Calculated properties

formula	symmetry	case	functional	result
ordered GeTe0.5S1.5	C2, #5	+1% axial strain in the [010] direction	AM05	50th-percentile optical transition energy 4.585 eV; strain-induced change in total energy 0.165 meV per atom; tension-positive uniaxial stress 0.231 GPa
HgGeS	P3m1, #156	-	r2SCAN+rVV10	50th-percentile optical transition energy 3.288 eV